First-principles data

* beta-HfNBr (0001) surface (R-3m, no. 166): r²SCAN+D4 ionisation energy 6.48 eV
* diamond cubic Si (100) surface (Fd-3m, no. 227): r2SCAN ionisation energy 5.11 eV [experimental value: ionisation energy 5.11 eV (single crystal, (100) face, photoelectric yield threshold)]
* triclinic NbTaO2N2 (100) surface (P-1, no. 2): r²SCAN+rVV10 ionisation energy 7.05 eV
* CsIn3Br4 (Pmmn), (121) surface: r²SCAN+rVV10 ionisation energy 4.74 eV
* tetragonal ZnCN2 (110) surface (I-42d, no. 122): r²SCAN+rVV10 ionisation energy 6.29 eV
* tetragonal MgTl2F4 (001) surface (I4/mmm, no. 139): r²SCAN+rVV10 ionisation energy 6.10 eV
* tetragonal BaLi2I4 (001) surface (P4/nbm, no. 125): r²SCAN+rVV10 ionisation energy 5.87 eV
* tetragonal ZnBa2N2 (110) surface (I4/mmm, no. 139): r²SCAN+rVV10 ionisation energy 2.72 eV